Formula & Case & Method & Remark & Result \\
\hline
an isolated pair of neutral Pd and Te atoms & lowest electronic state found, spin-unrestricted & scalar-relativistic LDA & unlike r2SCAN's & net number of unpaired spins (0.5 Å apart) 2 \\
neutral Mo atom interacting with a neutral Sn atom in vacuum & spin treatment: unrestricted, state: lowest found & scalar-relativistic r²SCAN & spin-contaminated, so the true ground state's may differ & net number of unpaired spins (2 Å apart) 4; net number of unpaired spins (2.2 Å apart) 4; net number of unpaired spins (2.4 Å apart) 4 \\
neutral Y atom interacting with a neutral I atom in vacuum & spin treatment: unrestricted, state: lowest found & scalar-relativistic r²SCAN & spin-contaminated, so the true ground state's may differ & net number of unpaired spins (1.3 Å apart) 2; net number of unpaired spins (1.4 Å apart) 2 \\
neutral Y atom interacting with a neutral Cd atom in vacuum & spin treatment: unrestricted, state: lowest found & scalar-relativistic r²SCAN & - & net number of unpaired spins (0.7 Å apart) 3; net number of unpaired spins (0.8 Å apart) 3; net number of unpaired spins (0.9 Å apart) 3; net number of unpaired spins (1 Å apart) 3; net number of unpaired spins (1.1 Å apart) 3; net number of unpaired spins (1.2 Å apart) 3 \\
neutral Ge atom interacting with a neutral As atom in vacuum & spin treatment: unrestricted, state: lowest found & scalar-relativistic r²SCAN & - & net number of unpaired spins (0.25 Å apart) 1; net number of unpaired spins (0.3 Å apart) 1; net number of unpaired spins (0.35 Å apart) 1; net number of unpaired spins (0.4 Å apart) 1; net number of unpaired spins (0.45 Å apart) 3; net number of unpaired spins (0.5 Å apart) 1 \\
neutral Te atom interacting with a neutral Au atom in vacuum & spin treatment: unrestricted, state: lowest found & scalar-relativistic r²SCAN & - & net number of unpaired spins (1.5 Å apart) 1; net number of unpaired spins (1.6 Å apart) 1; net number of unpaired spins (1.8 Å apart) 1; net number of unpaired spins (2 Å apart) 1; net number of unpaired spins (2.2 Å apart) 1; net number of unpaired spins (2.4 Å apart) 1 \\
neutral Ar atom interacting with a neutral Se atom in vacuum & spin treatment: unrestricted, state: lowest found & scalar-relativistic r²SCAN & - & net number of unpaired spins (0.5 Å apart) 4; net number of unpaired spins (0.6 Å apart) 4; net number of unpaired spins (0.7 Å apart) 4; net number of unpaired spins (0.8 Å apart) 0.00; net number of unpaired spins (0.9 Å apart) 0.00; net number of unpaired spins (1 Å apart) 0.00 \\
an isolated pair of neutral Zn and Mo atoms & lowest electronic state found, spin-unrestricted & scalar-relativistic LDA & unlike r2SCAN's & net number of unpaired spins (1.5 Å apart) 2; net number of unpaired spins (1.8 Å apart) 4 \\
neutral B atom interacting with a neutral Zn atom in vacuum & spin treatment: unrestricted, state: lowest found & scalar-relativistic r²SCAN & - & net number of unpaired spins (0.8 Å apart) 3; net number of unpaired spins (0.9 Å apart) 3; net number of unpaired spins (1 Å apart) 3; net number of unpaired spins (1.1 Å apart) 3; net number of unpaired spins (1.2 Å apart) 3; net number of unpaired spins (1.3 Å apart) 3 \\
neutral Ag atom interacting with a neutral Hf atom in vacuum & spin treatment: unrestricted, state: lowest found & scalar-relativistic MP2 & unlike r2SCAN's & net number of unpaired spins (1.8 Å apart) 1; net number of unpaired spins (2 Å apart) 1; net number of unpaired spins (2.2 Å apart) 1 \\
neutral Ni atom interacting with a neutral La atom in vacuum & spin treatment: unrestricted, state: lowest found & scalar-relativistic r²SCAN & - & net number of unpaired spins (0.3 Å apart) 1; net number of unpaired spins (0.35 Å apart) 1; net number of unpaired spins (0.4 Å apart) 1; net number of unpaired spins (0.45 Å apart) 3; net number of unpaired spins (0.5 Å apart) 5; net number of unpaired spins (0.6 Å apart) 3 \\
neutral Na atom interacting with a neutral Lu atom in vacuum & spin treatment: unrestricted, state: lowest found & scalar-relativistic PBE0 & unlike r2SCAN's & net number of unpaired spins (0.8 Å apart) 2; net number of unpaired spins (0.9 Å apart) 2; net number of unpaired spins (1 Å apart) 2; net number of unpaired spins (1.1 Å apart) 2; net number of unpaired spins (1.2 Å apart) 2; net number of unpaired spins (1.3 Å apart) 2 \\
neutral O atom interacting with a neutral Se atom in vacuum & spin treatment: unrestricted, state: lowest found & scalar-relativistic r²SCAN & - & net number of unpaired spins (1 Å apart) 2; net number of unpaired spins (1.1 Å apart) 2; net number of unpaired spins (1.2 Å apart) 2; net number of unpaired spins (1.3 Å apart) 2; net number of unpaired spins (1.4 Å apart) 2; net number of unpaired spins (1.5 Å apart) 2 \\
neutral S atom interacting with a neutral K atom in vacuum & spin treatment: unrestricted, state: lowest found & scalar-relativistic r²SCAN & - & net number of unpaired spins (1.6 Å apart) 1; net number of unpaired spins (1.8 Å apart) 1; net number of unpaired spins (2 Å apart) 1; net number of unpaired spins (2.2 Å apart) 1 \\
neutral Te atom interacting with a neutral Os atom in vacuum & spin treatment: unrestricted, state: lowest found & scalar-relativistic CCSD(T) & unlike r2SCAN's & net number of unpaired spins (1.8 Å apart) 0.00; net number of unpaired spins (2 Å apart) 4 \\
neutral S atom interacting with a neutral Ti atom in vacuum & spin treatment: unrestricted, state: lowest found & scalar-relativistic r²SCAN & - & net number of unpaired spins (1.2 Å apart) 4; net number of unpaired spins (1.3 Å apart) 2; net number of unpaired spins (1.4 Å apart) 2; net number of unpaired spins (1.5 Å apart) 2; net number of unpaired spins (1.6 Å apart) 2; net number of unpaired spins (1.8 Å apart) 2 \\
an isolated pair of neutral W and Au atoms & lowest electronic state found, spin-unrestricted & scalar-relativistic ωB97M-V & unlike r2SCAN's & net number of unpaired spins (1.4 Å apart) 3; net number of unpaired spins (1.5 Å apart) 3; net number of unpaired spins (1.6 Å apart) 3 \\
neutral Sc atom interacting with a neutral La atom in vacuum & spin treatment: unrestricted, state: lowest found & scalar-relativistic PBE0 & unlike r2SCAN's & net number of unpaired spins (1.8 Å apart) 0.00; net number of unpaired spins (2.4 Å apart) 0.00 \\
an isolated pair of neutral Ru and Cs atoms & lowest electronic state found, spin-unrestricted & scalar-relativistic ωB97M-V & unlike r2SCAN's & net number of unpaired spins (2.4 Å apart) 1 \\
neutral Te atom interacting with a neutral Ba atom in vacuum & spin treatment: unrestricted, state: lowest found & scalar-relativistic r²SCAN & spin-contaminated, so the true ground state's may differ & net number of unpaired spins (0.6 Å apart) 2; net number of unpaired spins (0.9 Å apart) 2 \\
neutral F atom interacting with a neutral Y atom in vacuum & spin treatment: unrestricted, state: lowest found & scalar-relativistic PBE0 & unlike r2SCAN's & net number of unpaired spins (0.3 Å apart) 2; net number of unpaired spins (0.35 Å apart) 2; net number of unpaired spins (0.4 Å apart) 2; net number of unpaired spins (0.45 Å apart) 2; net number of unpaired spins (0.5 Å apart) 2; net number of unpaired spins (0.6 Å apart) 2 \\
neutral Ar atom interacting with a neutral Lu atom in vacuum & spin treatment: unrestricted, state: lowest found & scalar-relativistic r²SCAN & - & net number of unpaired spins (0.3 Å apart) 1; net number of unpaired spins (0.35 Å apart) 1; net number of unpaired spins (0.4 Å apart) 1; net number of unpaired spins (0.45 Å apart) 1; net number of unpaired spins (0.5 Å apart) 1; net number of unpaired spins (0.6 Å apart) 1 \\
neutral Cs atom interacting with a neutral Ta atom in vacuum & spin treatment: unrestricted, state: lowest found & scalar-relativistic r²SCAN & - & net number of unpaired spins (1.6 Å apart) 4; net number of unpaired spins (1.8 Å apart) 4; net number of unpaired spins (2 Å apart) 4; net number of unpaired spins (2.2 Å apart) 6; net number of unpaired spins (2.4 Å apart) 6; net number of unpaired spins (2.6 Å apart) 4 \\
neutral Si atom interacting with a neutral Lu atom in vacuum & spin treatment: unrestricted, state: lowest found & scalar-relativistic r²SCAN & - & net number of unpaired spins (1.2 Å apart) 1; net number of unpaired spins (1.3 Å apart) 1; net number of unpaired spins (1.4 Å apart) 1; net number of unpaired spins (1.5 Å apart) 1; net number of unpaired spins (1.6 Å apart) 1; net number of unpaired spins (1.8 Å apart) 1 \\
neutral Rh atom interacting with a neutral Ba atom in vacuum & spin treatment: unrestricted, state: lowest found & scalar-relativistic LDA & unlike r2SCAN's & net number of unpaired spins (0.8 Å apart) 1 \\
neutral O atom interacting with a neutral Cs atom in vacuum & spin treatment: unrestricted, state: lowest found & scalar-relativistic r²SCAN & - & net number of unpaired spins (0.2 Å apart) 3; net number of unpaired spins (0.25 Å apart) 3; net number of unpaired spins (0.3 Å apart) 1; net number of unpaired spins (0.35 Å apart) 1; net number of unpaired spins (0.4 Å apart) 1; net number of unpaired spins (0.45 Å apart) 1 \\
neutral Sc atom interacting with a neutral Mn atom in vacuum & spin treatment: unrestricted, state: lowest found & scalar-relativistic ωB97M-V & unlike r2SCAN's & net number of unpaired spins (1.3 Å apart) 0.00 \\
neutral Kr atom interacting with a neutral Au atom in vacuum & spin treatment: unrestricted, state: lowest found & scalar-relativistic r²SCAN & - & net number of unpaired spins (2.4 Å apart) 1; net number of unpaired spins (2.6 Å apart) 1; net number of unpaired spins (2.8 Å apart) 1; net number of unpaired spins (3 Å apart) 1 \\
neutral S atom interacting with a neutral As atom in vacuum & spin treatment: unrestricted, state: lowest found & scalar-relativistic r²SCAN & - & net number of unpaired spins (0.5 Å apart) 3; net number of unpaired spins (0.6 Å apart) 3; net number of unpaired spins (0.7 Å apart) 1; net number of unpaired spins (0.8 Å apart) 1; net number of unpaired spins (0.9 Å apart) 1; net number of unpaired spins (1 Å apart) 1 \\
neutral Ca atom interacting with a neutral Os atom in vacuum & spin treatment: unrestricted, state: lowest found & scalar-relativistic r²SCAN & - & net number of unpaired spins (1.3 Å apart) 0.00; net number of unpaired spins (1.4 Å apart) 0.00; net number of unpaired spins (1.5 Å apart) 0.00; net number of unpaired spins (1.6 Å apart) 0.00; net number of unpaired spins (1.8 Å apart) 2; net number of unpaired spins (2 Å apart) 2 \\
an isolated pair of neutral Cl and Zr atoms & lowest electronic state found, spin-unrestricted & scalar-relativistic LDA & unlike r2SCAN's & net number of unpaired spins (0.3 Å apart) 1; net number of unpaired spins (1 Å apart) 1; net number of unpaired spins (1.3 Å apart) 1; net number of unpaired spins (2 Å apart) 1 \\
neutral Ar atom interacting with a neutral Cd atom in vacuum & spin treatment: unrestricted, state: lowest found & scalar-relativistic LDA & the basis may hold a barely bound electron too tightly; unlike r2SCAN's & net number of unpaired spins (0.45 Å apart) 2 \\